Ta2RuCo [P4/mmm], (1 1 0) slab, 4.3 Å film
functional: r²SCAN
workfunction: 4.36 eV

GeGa2Te4, sheet
functional: GGA-PBE
remark: doubtful
workfunction: 4.06 eV